According to B3LYP-D4/C-PCM with no outer waters, the neutral complex [SbCl$_{3}$(H$_{2}$O)] in water (four-coordinate seesaw, total spin 0) has a harmonic frequency of the highest-energy normal mode of 3820 1/cm.
At the B3LYP-D4/C-PCM with no outer waters level, Ru(NH$_{3}$)$_{6}$³⁺ (aq) (octahedral structure, 2S + 1 = 2) shows a harmonic frequency of the highest-energy normal mode of 3539 1/cm.
At the B3LYP-D4/C-PCM with no outer waters level, [Ni(CN)(H$_{2}$O)$_{5}$]⁺ in aqueous solution (octahedral, triplet, ligand bound by 1 C; ligand, in any protonation state: cyanide) shows a harmonic frequency of the highest-energy normal mode of 3830 1/cm.
According to B3LYP-D4/C-PCM with no outer waters, the neutral complex [CaF(OH)(H$_{2}$O)$_{6}$] in water (distorted square antiprismatic, singlet) has a harmonic frequency of the highest-energy normal mode of 3844 1/cm.
At the B3LYP-D4/C-PCM with no outer waters level, [Cu(C$_{3}$H$_{6}$NO$_{3}$)(H$_{2}$O)$_{4}$]⁺ in aqueous solution (octahedral, doublet, ligand bound by 1 amine N and 1 carboxyl O, protonated at alcohol O; ligand, in any protonation state: L-serinate) shows a harmonic frequency of the highest-energy normal mode of 3844 1/cm.
At the B3LYP-D4/C-PCM with no outer waters level, the neutral complex [Pb(SO$_{4}$)(H$_{2}$O)$_{3}$] in water (distorted seesaw, singlet, ligand bound by 1 sulfuryl O; ligand, in any protonation state: sulfate) shows a harmonic frequency of the highest-energy normal mode of 3801 1/cm.
At the B3LYP-D4/C-PCM with no outer waters level, aqueous [Au(C2H4NO2)(H2O)] (linear, singlet, ligand bound by 1 amine N; ligand, in any protonation state: glycinate) shows a harmonic frequency of the highest-energy normal mode of 3779 1/cm.
At the B3LYP-D4/C-PCM with no outer waters level, aqueous [MoO2(C2O4)2]²⁻ (distorted octahedral, singlet, ligand bound by 4 carboxyl O; ligand, in any protonation state: oxalate) shows a harmonic frequency of the highest-energy normal mode of 1752 1/cm.
At the B3LYP-D4/C-PCM with no outer waters level, [LaF$_{2}$(H$_{2}$O)$_{6}$]⁺ in aqueous solution (triangular dodecahedral, 2S+1 = 1) shows a harmonic frequency of the highest-energy normal mode of 3845 1/cm.
At the B3LYP-D4/C-PCM with no outer waters level, the dication [In(H$_{2}$PO$_{4}$)(H$_{2}$O)$_{5}$]²⁺ in water (octahedral, singlet, ligand bound by 1 phosphoryl O, protonated at phosphoryl O ×2; ligand, in any protonation state: phosphate) shows a harmonic frequency of the highest-energy normal mode of 3794 1/cm.
At the B3LYP-D4/C-PCM with no outer waters level, the dication [Y(H$_{3}$SiO$_{4}$)(H$_{2}$O)$_{7}$]²⁺ in water (dodecahedral, singlet, ligand bound by 1 O, protonated at O ×3; ligand, in any protonation state: silicate) shows a harmonic frequency of the highest-energy normal mode of 3844 1/cm.
According to B3LYP-D4/C-PCM with no outer waters, aqueous [CoCl2(H2O)4] (octahedral, quartet) has a harmonic frequency of the highest-energy normal mode of 3827 1/cm.
According to B3LYP-D4/C-PCM with no outer waters, the neutral complex [AsCl$_{3}$] in water (trigonal pyramidal, spin multiplicity 1) has a harmonic frequency of the highest-energy normal mode of 369 1/cm.
According to B3LYP-D4/C-PCM with no outer waters, the neutral complex [GaCl$_{3}$(H$_{2}$O)] in water (tetrahedral, S = 0) has a harmonic frequency of the highest-energy normal mode of 3749 1/cm.
According to B3LYP-D4/C-PCM with no outer waters, [In(C$_{10}$H$_{12}$N$_{2}$O$_{8}$)(OH)]²⁻ dissolved in water (distorted capped trigonal prismatic, singlet, ligand bound by 2 amine N and 4 carboxyl O; ligand, in any protonation state: ethylenediaminetetraacetate) has a harmonic frequency of the highest-energy normal mode of 3816 1/cm.
According to B3LYP-D4/C-PCM with no outer waters, the water-solvated [Ce(H$_{2}$O)$_{9}$]⁴⁺ cation (tricapped trigonal prismatic, singlet) has a harmonic frequency of the highest-energy normal mode of 3809 1/cm.
At the B3LYP-D4/C-PCM with no outer waters level, the dication [Ga(C$_{2}$H$_{3}$O$_{2}$)(H$_{2}$O)$_{5}$]²⁺ in water (octahedral, singlet, ligand bound by 1 carboxyl O; ligand, in any protonation state: acetate) shows a harmonic frequency of the highest-energy normal mode of 3794 1/cm.
According to B3LYP-D4/C-PCM with no outer waters, the aqueous species In(C$_{6}$H$_{5}$O$_{7}$)(OH)(H$_{2}$O)$_{2}$⁻ (distorted octahedral, singlet, ligand bound by 1 alcohol OH and 2 carboxyl O, protonated at coordinated alcohol O; ligand, in any protonation state: citrate) has a harmonic frequency of the highest-energy normal mode of 3807 1/cm.
At the B3LYP-D4/C-PCM with no outer waters level, [Co(C$_{3}$H$_{6}$NO$_{3}$)(H$_{2}$O)$_{4}$]⁺ in aqueous solution (octahedral, quartet, ligand bound by 1 amine N and 1 carboxyl O, protonated at alcohol O; ligand, in any protonation state: L-serinate) shows a harmonic frequency of the highest-energy normal mode of 3829 1/cm.
At the B3LYP-D4/C-PCM with no outer waters level, [Ge(OH)$_{3}$(H$_{2}$O)$_{2}$]⁺ in aqueous solution (trigonal bipyramid, spin singlet) shows a harmonic frequency of the highest-energy normal mode of 3781 1/cm.
According to B3LYP-D4/C-PCM with no outer waters, [SnF(OH)$_{3}$]²⁻ dissolved in water (four-coordinate seesaw, total spin 0) has a harmonic frequency of the highest-energy normal mode of 3794 1/cm.
According to B3LYP-D4/C-PCM with no outer waters, the dication [Co(CH$_{4}$N$_{2}$O)(H$_{2}$O)$_{5}$]²⁺ in water (octahedral, quartet, ligand bound by 1 carbonyl O; ligand, in any protonation state: urea) has a harmonic frequency of the highest-energy normal mode of 3827 1/cm.
According to B3LYP-D4/C-PCM with no outer waters, the aqueous species Cu(C$_{3}$H$_{2}$O$_{4}$)(OH)(H$_{2}$O)$_{2}$⁻ (square pyramidal, doublet, ligand bound by 2 carboxyl O; ligand, in any protonation state: malonate) has a harmonic frequency of the highest-energy normal mode of 3842 1/cm.
According to B3LYP-D4/C-PCM with no outer waters, the neutral complex [Cu(C$_{5}$HF$_{6}$O$_{2}$)(H$_{2}$O)$_{2}$] in water (distorted tetrahedral, singlet, ligand bound by 2 carbonyl O; ligand, in any protonation state: hexafluoroacetylacetonate) has a harmonic frequency of the highest-energy normal mode of 3838 1/cm.
At the B3LYP-D4/C-PCM with no outer waters level, [W(OH)3(H2O)3]⁺ dissolved in water (distorted octahedral, triplet) shows a harmonic frequency of the highest-energy normal mode of 3814 1/cm.
At the B3LYP-D4/C-PCM with no outer waters level, the neutral complex [NbO(C$_{3}$H$_{2}$O$_{4}$)(OH)(H$_{2}$O)$_{2}$] in water (distorted octahedral, singlet, ligand bound by 2 carboxyl O; ligand, in any protonation state: malonate) shows a harmonic frequency of the highest-energy normal mode of 3836 1/cm.
According to B3LYP-D4/C-PCM with no outer waters, the neutral complex [Al(C$_{2}$H$_{3}$O$_{2}$)$_{3}$(H$_{2}$O)$_{3}$] in water (octahedral, singlet, ligand bound by 3 carboxyl O; ligand, in any protonation state: acetate) has a harmonic frequency of the highest-energy normal mode of 3791 1/cm.
According to B3LYP-D4/C-PCM with no outer waters, aqueous [Sn(OH)4(H2O)2] (distorted octahedral, singlet) has a harmonic frequency of the highest-energy normal mode of 3806 1/cm.
At the B3LYP-D4/C-PCM with no outer waters level, the dication [Ni(C$_{3}$H$_{4}$N$_{2}$)$_{2}$(H$_{2}$O)$_{4}$]²⁺ in water (octahedral, triplet, ligand bound by 2 ring N, protonated at ring N ×2; ligand, in any protonation state: pyrazole) shows a harmonic frequency of the highest-energy normal mode of 3826 1/cm.
At the B3LYP-D4/C-PCM with no outer waters level, aqueous [CuF2(H2O)4] (octahedral, doublet) shows a harmonic frequency of the highest-energy normal mode of 3838 1/cm.
At the B3LYP-D4/C-PCM with no outer waters level, the aqueous species Sr(C$_{6}$H$_{5}$O$_{7}$)(H$_{2}$O)$_{5}$⁻ (dodecahedral, singlet, ligand bound by 1 alcohol OH and 2 carboxyl O, protonated at coordinated alcohol O; ligand, in any protonation state: citrate) shows a harmonic frequency of the highest-energy normal mode of 3852 1/cm.
According to B3LYP-D4/C-PCM with no outer waters, the dication [Cu(C$_{3}$H$_{4}$N$_{2}$)$_{2}$(H$_{2}$O)$_{4}$]²⁺ in water (octahedral, doublet, ligand bound by 2 ring N, protonated at ring N ×2; ligand, in any protonation state: pyrazole) has a harmonic frequency of the highest-energy normal mode of 3846 1/cm.